Within r²SCAN, from the optical spectrum, V3PtN [Pm-3m] is found to have a conduction-electron plasma energy of 2.32 eV.

Within r²SCAN, from the optical spectrum, TmH2 [Fm-3m, No. 225] is found to have a conduction-electron plasma energy of 5.11 eV.

SnIn22ZnO32 [P-42m, No. 111] (wavelength: 555, thickness: 200) was studied in PBEsol, from the optical spectrum, where its conduction-electron plasma energy equals 2.43 eV.

Within r²SCAN, from the optical spectrum, YCaTe2 [P4/mmm, No. 123] is found to have a conduction-electron plasma energy of 4.21 eV.

Within r²SCAN, from the optical spectrum, PdMgSrNa7 [P4mm, No. 99] is found to have a conduction-electron plasma energy of 4.53 eV.

Al4Li [Cmmm, No. 65] was studied in r²SCAN, from the optical spectrum, where its conduction-electron plasma energy equals 8.50 eV.

BSb3N [P321, No. 150] (wavelength: 633, thickness: 10) was studied in r²SCAN, from the optical spectrum, where its conduction-electron plasma energy equals 1.40 eV.

La2C3 [I-43d] was studied in r²SCAN, from the optical spectrum, where its conduction-electron plasma energy equals 1.40 eV.

LuSe2 [Immm, No. 71] was studied in r²SCAN, from the optical spectrum, where its conduction-electron plasma energy equals 4.22 eV.

anti-ThCr2Si2-type BiLa2O2 (wavelength: 633, thickness: 10) was studied in PBEsol, from the optical spectrum, where its conduction-electron plasma energy equals 4.08 eV.

Zn15CdCu20Mg4 [R-3m, No. 166] was studied in r²SCAN, from the optical spectrum, where its conduction-electron plasma energy equals 8.07 eV.

Within r²SCAN, from the optical spectrum, LaSr3O4 [I4/mmm, No. 139] is found to have a conduction-electron plasma energy of 3.70 eV.

Within r²SCAN, from the optical spectrum, Sr2Ca3Si5 [Cmcm] is found to have a conduction-electron plasma energy of 2.41 eV.

Within r²SCAN, from the optical spectrum, Sn3Sr7O2 [Cmmm, No. 65] is found to have a conduction-electron plasma energy of 1.53 eV.

Within r²SCAN, from the optical spectrum, Ba3C6F5 [P3m1, No. 156] is found to have a conduction-electron plasma energy of 3.14 eV.

Within r²SCAN, from the optical spectrum, δ-InNi is found to have a conduction-electron plasma energy of 6.98 eV.

Within r²SCAN, from the optical spectrum, RhSm2Ca5 [C2/m, No. 12] is found to have a conduction-electron plasma energy of 2.31 eV.

Ir2RhNi2 [C2/m, No. 12] (wavelength: 633, thickness: 10) was studied in r²SCAN, from the optical spectrum, where its conduction-electron plasma energy equals 4.07 eV.

Within r²SCAN, from the optical spectrum, WTi2Mg2N5 [P63/mmc, No. 194] is found to have a conduction-electron plasma energy of 3.04 eV.

Within r²SCAN, from the optical spectrum, FeCa8Ge [P4/nmm, No. 129] (wavelength: 555, thickness: 10) is found to have a conduction-electron plasma energy of 1.37 eV.

NiAs-type ScTe [P63/mmc, No. 194] was studied in r²SCAN+rVV10, from the optical spectrum, where its conduction-electron plasma energy equals 3.19 eV.

Within r²SCAN+rVV10, from the optical spectrum, La2Ba3Ge2S4 [R-3m, No. 166] is found to have a conduction-electron plasma energy of 3.27 eV.

Within r²SCAN, from the optical spectrum, TlAc3La8Po12 [P-3m1, No. 164] (wavelength: 633, thickness: 10) is found to have a conduction-electron plasma energy of 2.52 eV.

Ba2Li2GeSbS2 [P-4m2, No. 115] was studied in r²SCAN, from the optical spectrum, where its conduction-electron plasma energy equals 4.46 eV.